First-principles data

Q: What does PBEsol give for a Ni(C) center in beta-carborundum (relaxed off-site Ni, interstitial–vacancy-like configuration, defect charge +2) (remark: from a small supercell, whose images affect the defect strongly)?
A: The distance from Ni to C (the 3 nearest C among the neighbors of Ni and of its starting site) is 2.11 Å, the stretching force constant between Ni and C (the 3 nearest C among the neighbors of Ni and of its starting site) is 4.4 eV/Å², the distance from Ni to Si (the 3 nearest Si among the neighbors of Ni and of its starting site) is 2.14 Å, the stretching force constant between Ni and Si (the 3 nearest Si among the neighbors of Ni and of its starting site) is 9.7 eV/Å², the distance from Ni to Si (the 4th nearest Si among the neighbors of Ni and of its starting site) is 3.45 Å and the stretching force constant between Ni and Si (the 4th nearest Si among the neighbors of Ni and of its starting site) is -1.3 eV/Å².

Task: estimate the HSE06 result for a Ni(i) center in diamond (carbon) (neutral charge state) (remark: from a small supercell, whose images affect the defect strongly).
Answer: distance from Ni to C (the 3 nearest C) 1.71 Å and distance from Ni to C (the 4th to 6th nearest C) 1.74 Å